Simulation summary

WC predicts that the (100) facet of MnP-type palladium monosilicide in Pnma, orthorhombic (8.3 Å film) has an E_vac − E_F of 4.88 eV. PET-OMat-S (machine-learned potential) predicts that Zn₂SiGeP₄ in I4̄, tetragonal has a formation energy from the elements of -0.28 eV/atom. PBEsol predicts that the (100) facet of TiZrGe₂Si₂ in C2, monoclinic (6.6 Å film) has a surface energy per unit area of 1.74 J/m^2. LDA gives the (111) facet of carbon (C) in Fd3̄m, cubic (4.1 Å film, hydrogen-capped) a computed E_g^dir of 3.028 eV. Experimentally, bulk C (diamond, Fd-3m) has a smallest direct gap of 7.4 eV (single crystal, 300 K, type IIa, optical). PBE gives neutral V_{Ge} in germanium oxide (GeO₂) in I4₁/amd, tetragonal (30-atom cell) an average outward displacement of the defect's nearest neighbors of 0.168 Å and a largest host-atom relaxation distance of 0.387 Å. LDA gives the (001) facet of Ti₃CN₂ in I4/mmm, tetragonal (19.1 Å film) (remark: doubtful: it includes the strain energy of another functional's geometry) a surface energy per unit area of 1.58 J/m^2. r2SCAN+D3(BJ)-ATM gives the (112̄0) facet of titania (TiO₂) in P6₂22, hexagonal (9.5 Å film) a CBM depth below vacuum of 4.16 eV. When TiO2 (phase not stated) is measured, the electron affinity is 4.1 eV. PBEsol gives the (112̄0) facet of CrTiC₂ in R3̄m, rhombohedral (7.3 Å film) (remark: doubtful) an E_vac − E_F of 4.46 eV.